Calculated properties

rev-vdW-DF2 run on BH3 on Br-precovered Mo(110) (6.2 Br/nm²), in-plane cell area 1.12 nm² finished: shortest B-Mo distance (adsorbate B, surface Mo) = 2.28 angstrom, shortest H-Mo distance (adsorbate H, surface Mo) = 1.89 angstrom, max. B-H bond length (adsorbate) = 1.30 angstrom